Calculated properties

Formula, Space group, System, Method, Result
Ca3Cu2Zn2P4, P-3m1, "Sb substitutional on P (3-fold site), substituted fraction x = 1/12", HSE06, substitution energy 0.88 eV
In4AlAs5, I-4, "(100) surface, 9.5 Å film", r2SCAN, mean nearest-neighbor separation 2.610 Å; extent of the slab's atomic coordinates along the surface normal 8.373 Å; minimum distance between any two atoms 2.480 Å
ScTiIr, P31m, "Hf substitutional on Ti, substituted fraction x = 1/9", MACE-MPA-0 (machine-learned potential), substitution energy 0.00 eV
TaW2Mo4, Cm, "(010) surface, 7.9 Å film", PBEsol, density of states within about 0.2 eV of the Fermi energy 0.944 states/eV per atom